hybrid DFT (HSE06) gives W2HfSi2C5 (space group P3m1, #156) an energy of formation of 0.30 eV per atom.
optB88-vdW predicts that BeNa2SnS4 (space group I-4, #82) has an energy of formation of -1.06 eV per atom.
DFT (PBEsol) predicts that In3Ga2AlAs6 (space group P-4m2, #115) has an energy of formation of -0.26 eV per atom.
PET-OMat-S (machine-learned potential) predicts that Hf2AlN MAX phase (space group P63/mmc) has an energy of formation of -1.11 eV per atom.
hybrid DFT (HSE06) predicts that HfTiCu (space group P4/mmm, #123) has an energy of formation of -0.09 eV per atom.
DFT (PBEsol) gives Na3Ir3SeS5 (space group Cm, #8) an energy of formation of -0.71 eV per atom.
hybrid DFT (HSE06) predicts that BaZnGa (space group P-6m2, #187) has an energy of formation of -0.31 eV per atom.
hybrid DFT (HSE06) gives Ga4NP3 (space group P3m1, #156) (remark: doubtful: it includes the strain energy of another functional's geometry) an energy of formation of -0.32 eV per atom.
r2SCAN+D3(BJ) predicts that bismuth selenochloride (space group P63mc, #186) has an energy of formation of -0.79 eV per atom.
MACE-MPA-0 (machine-learned potential) gives TaRh (space group P4/mmm, #123) an energy of formation of -0.48 eV per atom.
r2SCAN-L gives In4GeS3 (space group I4/mmm) (remark: doubtful: it includes the strain energy of another functional's geometry) an energy of formation of -0.44 eV per atom.
r2SCAN-L predicts that Hf2Pd (space group I4/mmm, #139) has an energy of formation of -0.48 eV per atom.
DFT (PBEsol) gives WNbC2 (space group R3m, #160) an energy of formation of -0.27 eV per atom.
DFT (PBEsol) predicts that Sc2ZnGeO6 (space group R-3, #148) has an energy of formation of -2.54 eV per atom.
rVV10 predicts that Co2PdPtNi8 (space group C2/m, #12) (remark: doubtful: it includes the strain energy of another functional's geometry) has an energy of formation of 0.03 eV per atom.
hybrid DFT (HSE06) predicts that Co7Al2 (space group P-3m1, #164) (remark: doubtful) has an energy of formation of -0.37 eV per atom.